Computed values

Task: estimate the DFT (r2SCAN) result for an O atom (bonded to 3 In and 1 Ga; to 3 In without the defect; 2.74 Å from the defect) at an O vacancy holding one H (charge -1; as H on metal; the missing O was bonded to 2 In and 1 Ga; nearest metals In at 1.9 Å, In at 2.1 Å, Ga at 2.9 Å, In at 3.1 Å and Ga at 3.2 Å) in amorphous In-Ga-Zn-O (In:Ga:Zn = 4:2:3) (remark: not checked against measurements; a learned potential made the glass; it may ionize in a larger cell; metals trap two of the electrons, and in HSE06 such forms are almost never as stable as charge +1; includes a lasting rearrangement of the glass; without the cell's charged background, about 0.2 eV higher per unit of positive charge; with the core hole its sign may differ).
Answer: initial-state O 1s binding-energy shift (relative to its element's mean in the defect-free film) 0.36 eV and initial-state O 1s binding-energy shift (relative to the same atom without the defect) 0.73 eV

Task: estimate the LAK on r2SCAN geometries result for an O atom (bonded to 1 Ga and 3 Zn; 2.51 Å from the defect) at interstitial H (charge +1; as a hydroxyl; nearest metals Zn at 2.3 Å, Zn at 2.4 Å, Zn at 2.5 Å, Zn at 2.7 Å and Zn at 2.7 Å) in amorphous gallium-zinc oxide (1:5 Ga:Zn) (remark: such values missed their lab check; a learned potential made the glass; includes a lasting rearrangement of the glass).
Answer: quadrupole coupling C_Q of ¹⁷O -2.38 MHz